Computed values

Compound; System; Functional; Remark; Soft-mode frequency along the a axis [cm-1]; Soft phonon frequency for polarization along b [cm-1]; Soft-mode frequency (E ∥ c) [cm-1]; Δε_soft/ε_ion along a; Fraction of the b-axis ionic permittivity due to the soft mode; Soft-mode fraction of the ionic dielectric constant along c
Ruddlesden-Popper Sr3Ti2O7; (001) film at -2% biaxial strain, space group Ccce, the ideal Ruddlesden-Popper cell's axes a ≤ b; DFT-LDA; "the same calculation in r2SCAN+rVV10 missed its lab check; r2SCAN+rVV10 missed a lab check of how strain shifts anatase's soft mode"; 165; 165; 214; 0.18; 0.18; 0.35
rutile-structured TiO2 with O-site co-substitution of 1 N and 1 F per 16-f.u. supercell; lowest arrangement found, stress-free, space group Fmm2, the ideal rutile cell's axes a ≤ b; r2SCAN+rVV10; "this method missed its lab check; functionals disagree on how polar it is; the cell is polar, so this may be a frozen ferroelectric's response; undoped rutile TiO2 comes out much too soft"; 26; 26; 54; 0.83; 0.83; 0.52
perovskite SrTiO3 with 2 Zr for Ti in 8 formula units; one quasi-random cell, stress-free, space group Cc, pseudocubic axes a ≤ b ≤ c; r2SCAN+rVV10; "this method missed its lab check; the cell is polar, so this may be a frozen ferroelectric's response; omits the quantum motion that keeps real SrTiO3 non-polar"; 50; 50; 137; 0.23; 0.23; 0.14
perovskite SrHfO3 with 1 Nb for Hf and 1 N for O in 8 formula units; lowest arrangement found, stress-free, space group P1, pseudocubic axes a ≤ b ≤ c; DFT-LDA; "the same calculation in r2SCAN+rVV10 missed its lab check; the cell is polar, so this may be a frozen ferroelectric's response"; 185; 193; 193; 0.24; 0.23; 0.09
TiO2 (anatase, 8 f.u.) with Ti partially replaced by 2 In and 2 Sb; lowest-energy configuration found, zero stress, space group P2221, axes of the ideal anatase cell with a ≤ b; r2SCAN+rVV10; this method missed its lab check; 234; 234; 334; 0.12; 0.12; 0.20
perovskite BaTiO3 supercell of 8 formula units with 1 Ti vacancy and 2 O vacancies; lowest-energy configuration found, zero stress, space group Cm, pseudocubic axes with a ≤ b ≤ c; DFT-LDA; "the same calculation in r2SCAN+rVV10 missed its lab check; the cell is polar, so this may be a frozen ferroelectric's response"; 112; 112; 105; 0.31; 0.31; 0.15
perovskite SrHfO3 with 6 Ba for Sr in 8 formula units; one quasi-random cell, stress-free, space group Pmma, pseudocubic axes a ≤ b ≤ c; DFT-LDA; "the same calculation in r2SCAN+rVV10 missed its lab check; its symmetry isn't settled"; 80; 71; 127; 0.20; 0.22; 0.20
rutile TiO2 supercell (8 formula units) containing 2 interstitial H plus 1 Sr substituting for Ti; most stable ordering identified (Cm), optimized at zero stress, undistorted rutile axes labeled so that a ≤ b; DFT-LDA; "the same calculation in r2SCAN+rVV10 missed its lab check; the rutile cell is partly reconstructed; functionals disagree on how polar it is; one mode may be slightly unstable; undoped rutile TiO2 comes out much too soft"; 204; 214; 83; 0.25; 0.48; 0.11